{"formula": "θ-CuAl2 with Sn substituted on Al sites at the (112)[1-10] symmetric tilt grain boundary", "case": "A = 0.83 nm² per solute", "xc": "RPBE", "remark": "not checked against measurements; the fracture surfaces are metastable", "change in ideal work of separation per segregant atom, Rice-Wang thermodynamic model, segregant remaining at its as-fractured site (negative if embrittling) [eV]": -0.45}
{"formula": "Ru segregated at the Σ5 (210)[001] symmetric tilt grain boundary in bcc W", "case": "A = 0.90 nm² per solute", "xc": "DFT-PBEsol", "remark": "only its sign in r2SCAN was checked against measurements", "change in ideal work of separation per segregant atom, Rice-Wang thermodynamic model, segregant remaining at its as-fractured site (negative if embrittling) [eV]": -0.23}
{"formula": "Sb substituting for Si at the coincidence interface of B20 CoSi(001) with N-terminated TiN(111)", "case": "one solute atom per 1.15 nm², matched at 6:15 surface cells, rotated by 0°, TiN strained by 1.5% and -2.4%", "xc": "DFT (r2SCAN)", "remark": "this method missed its lab check; an idealized interface, with no sites tried inside the TiN; r2SCAN probably overstates its magnetism; may not be fully relaxed; the host has moments that may be an artifact; the interface was relaxed in a higher electronic state", "effect of solute on work of separation, per solute atom, Rice-Wang (positive = cohesion-enhancing, negative = embrittling), TiN-side fracture surface carrying the solute [eV]": -0.52, "solute-induced change in the work of separation per unit area, with the solute left on the TiN fracture surface [J/m^2]": -0.07}
{"formula": "substitutional Mn at an Al site of the coincidence interface joining Al-terminated θ-phase CuAl2(001) to N-terminated WC-structured TaN(0001)", "case": "Γ = 1/1.08 atoms/nm², 3:15 interface supercell, twisted by 15°, TaN lattice strained 0.1% and -3.7%", "xc": "RPBE", "remark": "the same calculation in r2SCAN missed its lab check; an idealized interface, with no sites tried inside the TaN; may depend strongly on the coverage; the conductor would break within itself first; the fracture surfaces are metastable", "effect of solute on work of separation, per solute atom, Rice-Wang (positive = cohesion-enhancing, negative = embrittling), CuAl2-side fracture surface carrying the solute [eV]": -0.26}
{"formula": "C substituting for Si at the coincidence interface of Pnma NiSi(010) with two sheets of graphene", "case": "one solute atom per 1.13 nm², matched at 4:21 surface cells, rotated by 12.6°, graphene strained by 2.4% and 1%", "xc": "rev-vdW-DF2", "remark": "the same calculation in r2SCAN missed its lab check; an idealized interface, with no sites tried inside the graphene; a lower, rearranged form isn't counted", "effect of solute on work of separation, per solute atom, Rice-Wang (positive = cohesion-enhancing, negative = embrittling), NiSi-side fracture surface carrying the solute [eV]": -0.08}
{"formula": "Al-for-Mo substitution at the CSL interface of tetragonal MoSi2(110) and WC-type TaN(0001) (Ta-terminated)", "case": "Γ = 1/0.71 atoms/nm², 4:9 interface supercell, twisted by 0.1°, TaN lattice strained 2.8% and 2.5%", "xc": "DFT-PBEsol", "remark": "the same calculation in r2SCAN missed its lab check; an idealized interface, with no sites tried inside the TaN; the conductor would break within itself first", "effect of solute on work of separation, per solute atom, Rice-Wang (positive = cohesion-enhancing, negative = embrittling), MoSi2-side fracture surface carrying the solute [eV]": -1.07}
{"formula": "(21-31) twin boundary in hcp Ru with Ge solute", "case": "A = 0.93 nm² per solute", "xc": "RPBE", "remark": "only its sign in r2SCAN was checked against measurements", "change in ideal work of separation per segregant atom, Rice-Wang thermodynamic model, segregant remaining at its as-fractured site (negative if embrittling) [eV]": -1.23}
{"formula": "Pd at the Cu(111)/C-terminated 3C-SiC(-1-1-1) coincidence interface", "case": "Γ = 1/0.72 atoms/nm², 13:9 interface supercell, twisted by 13.9°, SiC lattice strained -1.4% and -1.4%", "xc": "DFT-PBEsol", "remark": "the same calculation in r2SCAN missed its lab check; an idealized interface, with no sites tried inside the SiC", "Rice-Wang change in work of separation per solute atom, solute on the Cu fracture surface (negative if embrittling) [eV]": -0.16}